Calculated properties

With PBEsol ΔSCF on r²SCAN+rVV10 geometries, we obtain for a surface Hf atom (bonded to 6 O, and to N of the adsorbate; 3.3 Å below the adsorbate-free surface's top heavy atom) beside intact adsorbed N2H4 on amorphous HfO2 with 6.7 OH per nm² (coverage 0.84 per nm²) (remark: its lab check passed, but had no case like this; one small patch, and a learned potential made the glass; its calibration, in a metal, may not carry over; less sure for a transition metal in a compound) a Hf 4f7/2 core ionization energy (relative to the vacuum level of the surface with no adsorbate, calibrated using one experimental peak) of 20.44 eV.